Simulation summary

Formula, Space group, System, Theory, Remark, Result
GaOSc3, "P63/mmc, no. 194", "Ga-site Sn, 1 in 6", LDA, -, DOS near EF (about ±0.4 eV) 0.817 states/eV per atom
Co2PdTi2(100) surface, "P4/mbm, no. 127", 6.7 Å film, BEEF-vdW, doubtful: it includes the strain energy of another functional's geometry, specific surface energy 2.1 J/m²
As3B2GaInSb, "P1, no. 1", -, MACE-MPA-0 (machine-learned potential), -, bulk modulus B 63 GPa
CsCl-type InY, -, "Y-site Ta, 1 in 16", HSE06, doubtful: it includes the strain energy of another functional's geometry, substitution energy 3.1 eV
F12NiV2, "P-1, no. 2", "2D sheet, 2 layers", HSE06, -, electron affinity 6.7 eV
IrPTe(010) surface, "Pmn21, no. 31", 4.9 Å film, HSE06, doubtful: it includes the strain energy of another functional's geometry, specific surface energy 1.4 J/m²
Ca2O5W, "C2, no. 5", -, PBEsol, -, mean clamped-ion dielectric constant 3.754; orientationally averaged refractive index in the long-wavelength limit 1.937
As2MgO6, "P-31m, no. 162", -, PBEsol, -, volume per atom 10 A^3/atom
RuSn2, "I4/mcm, no. 140", "Sn-site Au, 1 in 16", r²SCAN, -, substitution energy 0.8 eV
NbV5W4, P4/mmm, "(110) surface, 4.3 Å film", r²SCAN, -, specific surface energy 3.0 J/m²
Mo4TaW2, "I4mm, no. 107", -, PET-MAD-S 1.6 (machine-learned potential), without LO-TO splitting, highest-frequency Γ mode without LO–TO splitting 234 cm-1
Ge3MoNbSi, "Amm2, no. 38", -, revTPSS, -, power reflection coefficient at 589 nm 55.87 %; real part of the complex refractive index at 589 nm 4.804; extinction coefficient k at 589 nm 3.139; real part of the complex refractive index at 193 nm 1.890; extinction coefficient k at 193 nm 3.859
ordered Hf0.5Zr0.5S1.5Se0.5, "C2/m, no. 12", -, r2SCAN+D3(BJ), -, heat of formation -1.8 eV/atom
GeSY, "I4/mmm, no. 139", "Ge-site Si, 1 in 10", r²SCAN, -, DOS near EF (about ±0.4 eV) 0.331 states/eV per atom
ordered TiPtS1.5Se2.5, "Pm, no. 6", "S-site As (site 3 of 3), 1 in 6", r2SCAN+SOC, -, DOS near EF (about ±0.4 eV) 0.328 states/eV per atom
Ga2SnTe, "I-42d, no. 122", -, PBEsol+D3(BJ), doubtful: it includes the strain energy of another functional's geometry, heat of formation -0.1 eV/atom
Ga6PSb5, "Pmm2, no. 25", "Ga-site In (site 3 of 4), 1 in 24", PET-OMat-S (machine-learned potential), -, substitution energy 0.3 eV
CaCuMg, "Pbcm, no. 57", "Mg-site Al, 1 in 8", PBEsol, -, DOS near EF (about ±0.4 eV) 0.515 states/eV per atom
Cl6Mg2Mn, "C2/m, no. 12", "2D sheet, 1 layer", r2SCAN+rVV10, -, electron affinity 3.8 eV
H6LiRb2Rh, "P-3m1, no. 164", "neutral vacant Rh site, 60-atom cell, from the pure elements", PBEsol, -, ΔEf 9.2 eV
NaCl-type scandium monosulfide, -, "Sc-site Co, 1 in 16", r²SCAN, -, unit cell dimension a 5.225 Å; average distance from the dopant site to its 6 nearest neighbors 2.397 Å; relative variation of the volume per atom 0.377 %
Ta2Ni3, P4/nmm, "(100) surface, 7.8 Å film", EAM (force field), -, specific surface energy 2.2 J/m²
Al2Rh3W, "P4/mmm, no. 123", -, PET-OMat-S (machine-learned potential), -, heat of formation -0.8 eV/atom
InAlPSb, Pmc21, "Si substituting for Sb, 1 in 8", PET-MAD-S 1.6 (machine-learned potential), -, substitution energy 0.9 eV
Mg3Cd4S6Se, Cm, "As substituting for S (site 2 of 6), 1 in 12", HSE06, doubtful: it includes the strain energy of another functional's geometry, substitution energy 3.1 eV
ditungsten boride, "I4/mcm, no. 140", "B-site P, 1 in 8", PBEsol, -, substitution energy 0.7 eV
CuO6PtSr3, "C2/c, no. 15", -, HSE12, not the ground state; doubtful, computed widest DOS gap near the Fermi level EF 3.902 eV
chrome carbide, "Cmcm, no. 63", "Cr-site W (site 1 of 2), 1 in 18", BEEF-vdW, -, DOS near EF (about ±0.4 eV) 0.785 states/eV per atom
dicobalt silicide, "Pnma, no. 62", "Si-site Au, 1 in 8", PBEsol, -, DOS near EF (about ±0.4 eV) 1.099 states/eV per atom; electron spin polarization in an energy window around EF -19.67 %; net μ_spin per cell 7.85 μ_B; highest spin moment of any atom 0.932 μ_B
AlCrSe3, "Cmc21, no. 36", -, rVV10, -, electron effective mass 0.76 m_e
AgInSTe, "I212121, no. 24", "In-site Pb, 1 in 8", r²SCAN, -, computed occupied-unoccupied gap 0.000 eV
AgGaSc(100) surface, "Immm, no. 71", 8.9 Å film, vdW-DF2, -, computed band-gap energy 0.0 eV